We ran DFT (r2SCAN) on a dilute As solute in dizirconium silicide (Zr2Si) (space group I4/mcm) (remark: it replaces Si) and found that its ΔH_sol at saturation is -0.10 eV and its solute misfit volume is 0.7 Å³ per solute atom. We ran DFT (r2SCAN) on a dilute P solute in Ge6 Mn6 Zr1 (space group P6/mmm) (remark: it replaces Ge) and found that its ΔH_sol at saturation is 0.60 eV and its solute misfit volume is -3.6 Å³ per solute atom. When a dilute O solute on C's site in Ta2GaC MAX phase (space group P63/mmc) is calculated with DFT (r2SCAN), the ΔH_sol at saturation is 2.72 eV and the solute misfit volume is -0.1 Å³ per solute atom. We ran DFT (r2SCAN) on a dilute Mn solute in LaRu4Sb12 (space group Im-3) (remark: it replaces Ru) and found that its ΔH_sol at saturation is -0.32 eV, its solute misfit volume is 5.1 Å³ per solute atom and its impurity magnetic moment is 3.3 μB. When a dilute Si solute in Cu1 Mn1 O3 S1 Sr2 (space group P4/nmm) is calculated with DFT (r2SCAN) (remark: it replaces Mn), the ΔH_sol at saturation is 1.03 eV and the solute misfit volume is -3.3 Å³ per solute atom. When a dilute Al solute in diyttrium carbide electride is calculated with r²SCAN+rVV10 (remark: it replaces Y), the ΔH_sol at saturation is 1.55 eV and the solute misfit volume is -11.8 Å³ per solute atom. When a dilute Si solute in Bi5 Hf1 La3 (space group P63/mcm) is calculated with r²SCAN+rVV10 (remark: it replaces Bi), the ΔH_sol at saturation is 1.47 eV and the solute misfit volume is -8.1 Å³ per solute atom. We ran DFT (r2SCAN) on a dilute Ca solute in Al3 La1 Ni2 (space group Cmcm) (remark: it replaces La) and found that its ΔH_sol at saturation is 0.07 eV and its solute misfit volume is -1.5 Å³ per solute atom. When a dilute Nb solute in Sn2 Y1 Zn1 (space group P4/nmm) is calculated with DFT (r2SCAN) (remark: it replaces Y), the ΔH_sol at saturation is 0.76 eV and the solute misfit volume is -17.1 Å³ per solute atom. When a dilute B solute on Si's site in Hf3Cu4Si2 (space group P-62m) is calculated with DFT (r2SCAN), the ΔH_sol at saturation is 0.72 eV and the solute misfit volume is -7.9 Å³ per solute atom. When a dilute Sn solute in TiW3 (space group Fm-3m) is calculated with DFT (r2SCAN) (remark: it replaces W), the ΔH_sol at saturation is 1.55 eV and the solute misfit volume is 4.7 Å³ per solute atom. When a dilute Mn solute in Sb8 Te9 (space group R-3m) is calculated with r²SCAN+rVV10 (remark: it replaces Sb), the ΔH_sol at saturation is -0.02 eV, the solute misfit volume is -13.8 Å³ per solute atom and the impurity magnetic moment is 4.4 μB. We ran DFT (r2SCAN) on the dilute point defect B_{Si} in Laves phase Mg2Cu3Si and found that its ΔH_sol at saturation is 1.03 eV and its solute misfit volume is -8.7 Å³ per solute atom. We ran DFT (r2SCAN) on a dilute As solute in Co2Si (space group Pnma) (remark: it replaces Si) and found that its ΔH_sol at saturation is 0.55 eV and its solute misfit volume is 2.9 Å³ per solute atom. We ran DFT (r2SCAN) on a dilute S solute in B4 Nb3 (space group Immm) (remark: it replaces B) and found that its ΔH_sol at saturation is 4.07 eV and its solute misfit volume is 5.8 Å³ per solute atom. We ran DFT (r2SCAN) on a dilute Zr solute in Ti3 W1 (space group Fm-3m) (remark: it replaces W) and found that its ΔH_sol at saturation is 0.43 eV and its solute misfit volume is 10.0 Å³ per solute atom.